Computed values

Calculations on neutral carbon at an interstitial site (C<sub>i</sub>) in Al<sub>3</sub>RuHf<sub>2</sub> (space group R-3m) (24-atom cell, from the pure elements) with GGA-PBEsol yield a formation enthalpy of 1.19 eV.
Calculations on a neutral missing copper atom (VCu) in CuK<sub>2</sub>RbCs<sub>2</sub>Sb<sub>2</sub> (space group R-3m) (32-atom cell, from the pure elements) with GGA-PBEsol yield a formation enthalpy of 0.60 eV.